Simulation summary

When tetragonal Ru2CaSrSi2 (P4mm, #99) is calculated with PET-OMAD-S (machine-learned potential), the Γ-point frequency of the computational cell's topmost phonon branch is 384.3 cm-1.

We ran r²SCAN on monoclinic PbCa2SrTe2Se2 (P2/m, #10) and found that its Γ-point frequency of the computational cell's topmost phonon branch is 222.8 cm-1 and its energy of mixing ΔE_mix (reference states: SrCa2PbTe4 and SrCa2PbSe4, both in space group P2/m) is 53.17 meV atom⁻¹.

When monoclinic NiSr2BaS4 (C2/c, #15) is calculated with GGA-PBEsol (remark: not the ground state), the Γ-point frequency of the computational cell's topmost phonon branch is 390.3 cm-1 and the highest spin moment of any atom is 1.004 μ_B.

When CeZrPd2Sb2 (C2/m) (+3% uniaxial strain along [11-20], other dimensions held) is calculated with GGA-PBEsol, the Γ-point frequency of the computational cell's topmost phonon branch is 184.8 cm-1, the highest spin moment of any atom is 0.776 μ_B, the E(ε) − E(0) is 11.09 meV atom⁻¹ and the uniaxial normal stress (compression negative) is 5.404 GPa.

When monoclinic Al6OsFe2Ti2Hf (Cm, #8) is calculated with r²SCAN, the Γ-point frequency of the computational cell's topmost phonon branch is 433.0 cm-1 and the energy of mixing ΔE_mix (reference states: HfTi2Os3Al6 and HfTi2Fe3Al6, both in space group Imm2) is -3.903 meV atom⁻¹.

We ran rigid-ion Morse (force field) on Ba8SiGe3O16 (Pm) and found that its Γ-point frequency of the computational cell's topmost phonon branch is 900.1 cm-1 and its energy of mixing ΔE_mix (reference states: Ba2SiO4 and Ba2GeO4, both in space group Pnma) is 1.578 meV atom⁻¹.

We ran PET-OMat-S (machine-learned potential) on tetragonal ordered Au4Sn0.5Si0.5 (P-42m, #111) and found that its Γ-point frequency of the computational cell's topmost phonon branch is 307.9 cm-1.

We ran DFT-LDA on hexagonal ordered Sr0.5Ca0.5As (P-6m2, #187) and found that its Γ-point frequency of the computational cell's topmost phonon branch is 232.7 cm-1.

We ran PET-OMat-S (machine-learned potential) on tetragonal Au3SbSe4 (I-42m, #121) and found that its Γ-point frequency of the computational cell's topmost phonon branch is 161.9 cm-1.

When monoclinic InSc2Cd (C2/m, #12) is calculated with PET-OMat-S (machine-learned potential), the Γ-point frequency of the computational cell's topmost phonon branch is 234.3 cm-1.

We ran GGA-PBEsol on cubic ordered AgCl0.75Br0.25 (Pm-3m, #221) and found that its Γ-point frequency of the computational cell's topmost phonon branch is 172.8 cm-1.

When monoclinic CuCaO2 (C2/m, #12) (same cell size and shape as CaAuO2) is calculated with r²SCAN, the Γ-point frequency of the computational cell's topmost phonon branch is 565.2 cm-1.

We ran DFT-LDA on tetragonal Cd2SiGeN4 (I-4, #82) and found that its Γ-point frequency of the computational cell's topmost phonon branch is 842.3 cm-1 and its energy of mixing ΔE_mix (reference states: CdGeN2 and CdSiN2, both in space group I-42d) is 4.899 meV atom⁻¹.

We ran PET-OMat-S (machine-learned potential) on Ag2B2Te2SSe (C2) and found that its Γ-point frequency of the computational cell's topmost phonon branch is 617.1 cm-1.

We ran rigid-ion Morse (force field) on NiO (R-3m) (-0.75% uniaxial strain along [11-20]) and found that its Γ-point frequency of the computational cell's topmost phonon branch is 725.6 cm-1, its E(ε) − E(0) is 0.493 meV atom⁻¹ and its uniaxial normal stress (compression negative) is -2.269 GPa.

We ran r²SCAN on cubic RhZrP (F-43m, #216) and found that its Γ-point frequency of the computational cell's topmost phonon branch is 307.3 cm-1.